First-principles data

Formula  Symmetry  Case  Theory  Remark  Result
HfSi2  Cmcm  free-standing 0.58 nm diameter [001] nanowire, 6 atoms per repeat, as Hf2Si4  r²SCAN  its moments are unsure; another spin state competes  largest local magnetic moment on any atom 0.00 μ_B
β-Si3N4  -  boron–magnesium defect pair (B(Si)–Mg(Si)), charge -2, spin 1/2, about Cs symmetry, nucleus: Si with 4 N at 1.72 to 1.74 Å, 1.74 Å from the atom with the most spin  DD-PBE0 on HSE06 geometries  -  Voronoi atomic spin population ρ 0.014 electrons
Re at an Cu site in a-Cu50Zr50  -  averaged over sites  r²SCAN  not checked against measurements; a learned potential made the glass; some hops end in hardly any well; only 1 site gave a value; sites were chosen for an easy hop of the host's atom  migration energy for exchange with a neighbouring Cu vacancy 0.55 eV
cubic Y2O3  Ia-3, No. 206  iron substituting for yttrium (Fe(Y)), Y site with O coordination number 6 and average bond distance 2.28 Å, supercell moment 3 μB for charge +2, 4 μB for charge +1  DD-r2SCAN  such values missed their lab check  emission linewidth at 0 K for electron capture by the +2 charge state 0.61 eV
Ti2CN  I4_1/amd, No. 141  tin at an interstitial site (Sn(i)), ordered alloy  PBEsol on r2SCAN geometries  not checked against measurements; it pushes an atom of N off its site  dissolution energy of Sn, referenced to bulk Sn 12.27 eV
GaAs  F-43m, No. 216  periodically ordered alloy containing 1 Mn_Ga per 8 Ga lattice sites, cell formula Ga7MnAs8, SG F-43m, charge 0, shear plane (111), shear direction [11-2], other σij = 0  r²SCAN  -  energy increase ΔE relative to the unsheared crystal at 1.4% shear strain 0.4 meV/atom; energy increase ΔE relative to the unsheared crystal at 3.5% shear strain 2.5 meV/atom; energy increase ΔE relative to the unsheared crystal at 7% shear strain 9.5 meV/atom; energy increase ΔE relative to the unsheared crystal at 10.5% shear strain 20.6 meV/atom; energy increase ΔE relative to the unsheared crystal at 14% shear strain 35.5 meV/atom; energy increase ΔE relative to the unsheared crystal at 17.5% shear strain 54.0 meV/atom
the reaction Ir(hfac)(CO)2* → Ir(CO)2* + hfac* on Ir(111) precovered with 11.2 Al per nm²  -  1.61 nm² cell, hfac: hexafluoroacetylacetonate  optB88-vdW//rev-vdW-DF2  the same calculation in rev-vdW-DF2 missed its lab check on clean surfaces' barriers; the surface itself rearranges; the search may have missed a lower arrangement of the layer; the saddle is mainly another motion than the bond's breaking; it binds differently on the clean surface; the clean surface's value is doubtful; further bonds break past the saddle  change in transition-state energy from the clean surface, with both energies relative to the gas -3.83 eV
cubic In2O3  -  titanium–vacancy defect pair (Ti(In)–V(In)), at In sites with 6 O neighbors (average 2.18 Å) and 6 O neighbors (average 2.19 Å), spin moment 1 μB in the -1 charge state and 0 μB in the -2 charge state, with the -1 charge state in a metastable structure  r²SCAN  one charge is never the lowest (negative U); the host also self-traps holes; such values missed their lab check  emission linewidth at 0 K for hole capture by the -2 charge state 0.31 eV
manganese cluster (n = 3) on a bare WC(0001) substrate with an tungsten-terminated surface  -  lowest-energy 2D structure, lying flat  r2SCAN+rVV10  -  closest Mn···Mn contact within the cluster 2.70 Å; nearest-neighbour distance to surface W 2.68 Å; cluster net charge from Bader analysis 0.48 e; Σm_Hirshfeld over the cluster atoms (spin only) 12.3 μ_B; adhesion energy relative to the free cluster frozen in its supported geometry (positive = bound) 8.06 eV
the reaction Ru(CH3)Cp(CO)2* → RuCp(CO)2* + CH3* on Ru(0001) precovered with 7.5 NH per nm²  -  1.59 nm² cell  rev-vdW-DF2  this method missed its lab check on clean surfaces' barriers; the layer has a lower arrangement that the search missed  reaction barrier measured from the adsorbed reactant 1.02 eV; transition-state energy relative to the gas-phase reactant -1.15 eV; change in transition-state energy from the clean surface, with both energies relative to the gas 1.24 eV
La2O3(0001) (hexagonal, hydroxylated, 10.0 OH/nm²)  -  O atom (in C6H17HfN2O; bonded to H and Hf, and to La of the surface; accepting an H bond from O) of the adsorbed product of the step O-Hf(NEtMe)3* + H2O → O-Hf(NEtMe)2(OH)* + HNEtMe (earlier: Hf(NEtMe)4 binds at O-H and loses NEtMe as HNEtMe), adsorbate coverage of 0.83 per nm²  HSE06 ΔSCF on r2SCAN+rVV10 geometries  its lab check passed, but had no case like this; one of several forms of this termination; the surface is metastable, as it has a lower form; the product may have lower forms; a little less sure, as it converged slowly  O 1s binding energy (referenced to the vacuum level of the adsorbate-free surface, calibrated to one measured line) 534.85 eV
reaction Ti(CH3CH(CH3)O)4* + H* → Ti(CH3CH(CH3)O)3* + CH3CH(CH3)OH* on Si-terminated C54-TiSi2(111)  -  -  harmonic transition-state theory on rev-vdW-DF2  this method missed its lab check on barriers; the saddle is only one stage's, and another may be higher; DFT didn't follow the whole path  log10 of the forward rate constant in s⁻¹ at 200 °C, per site at unit coverages -5.4; log10 of the forward rate constant in s⁻¹ at 300 °C, per site at unit coverages -2.2; log10 of the forward rate constant in s⁻¹ at 400 °C, per site at unit coverages 0.2
AlF3  -  recoiling F atom, α-AlF3 structure, bonded to 2 Al, 176-atom cell at 0 K, kicked along [-0.58 -0.37 0.94 1], 82° from pointing at a bonded neighbour, on a line that passes 0.9 Å from the F atom 2.8 Å ahead, one trajectory after a recoil of 18.8 eV  RPBE on r2SCAN geometries  not checked against measurements  stored energy of the relaxed damage 5.50 eV
Ga-Zn-O in the amorphous phase (Ga:Zn at. ratio 1:2)  -  Ga atom (neighbours O at 1.83, 1.90 and 1.91 Å; nearest metal Ga at 3.12 Å; 1.72 Å from the defect) with the most spin in its sphere at an O vacancy holding one H (charge 0; as H on metal; the missing O was bonded to 3 Ga; nearest metals Ga at 1.7 Å, Ga at 1.9 Å, Ga at 2.3 Å, Zn at 3.4 Å and Zn at 3.7 Å)  HSE06 on r2SCAN geometries  not checked against measurements; a learned potential made the glass; it may ionize in a larger cell; this method's Ga and In couplings were 30 to 70% too small in two measured radicals; the isotropic part lacks core polarization; this form is never the stable one in HSE06  ⁶⁹Ga isotropic hyperfine coupling constant 3274 MHz; smallest-magnitude principal value of the ⁶⁹Ga hyperfine tensor 3209 MHz; intermediate-magnitude principal value of the ⁶⁹Ga hyperfine tensor 3210 MHz; largest-magnitude principal component of the gallium-69 hyperfine interaction 3404 MHz
Si substituting for Hf paired with an O vacancy at the 180° domain wall on (100) in polar orthorhombic (Pca2₁) Hf0.5Zr0.5O2  -  opposite tetragonal pattern in the two domains, no polar-layer offset, cation species alternating plane by plane along [001], defect complex of charge 0 at fractional coordinates (0, 0, 0) and (0.25, -0.25, 0.25) of the nonpolar parent phase, 3-fold oxygen site, one complex per 51 Å² of wall  LDA on r2SCAN+rVV10 geometries  not checked against measurements; the defect partly reverses its neighbours; the wall slides freely from some places  binding energy between defect and domain wall, Eb > 0 for attraction 0.290 eV
Ge  -  indium–lithium defect pair (In(Ge)–Li(i)), experimental lattice constants, q = 0, C_3v point group  PBEsol  -  mean bond length d_Li–Ge from the defect Li to its 3 nearest Ge atoms (64-atom host supercell, 1×1×1 k-mesh) 2.572 Å